compound, case, functional, remark, isotropic component of the aluminum-27 hyperfine interaction [MHz], b(²⁷Al) = (A∥ − A_iso)/2 [MHz]
α-aluminum(III) oxide, "C–Mg complex (C_O–Mg_Al), charge 0, spin 1/2, about C1 symmetry, nucleus: Al with 5 O at 1.87 to 1.98 Å and 1 C at 1.94 Å, 1.94 Å from the atom with the most spin", r2SCAN on HSE06 geometries, the isotropic part lacks core polarization, -42.2, -0.64
aluminium nitride (AlN), "Li–Zn complex (Li_Al–Zn_Al), charge -1, spin 1, about Cs symmetry, nucleus: Al with 4 N at 1.86 to 1.91 Å, 4.63 Å from the atom with the most spin, mean of 4 alike", r2SCAN on HSE06 geometries, the isotropic part lacks core polarization, -13.8, 0.41